{"compound": "low-density a-InGaZnO₄ (ρ = 4.75 g/cm³)", "system": "O atom (bonded to 2 In, 1 Ga and 1 Zn at 1.99 to 2.30 Å), defect-free, quenched sample 1", "method": "HSE06 on r2SCAN geometries", "remark": "such values missed their lab check; a learned potential made the glass", "¹⁷O quadrupole coupling C_Q (eQV_zz/h) [MHz]": 2.86}